Computed values

orthorhombic Sb2Se3 [Pnma, No. 62], tantalum interstitial defect (Ta_i) by r²SCAN+rVV10 (remark: the guest may have taken a host atom's site; this charge state isn't settled) => r_min(Ta–Se), charge state q = +2 2.42 Å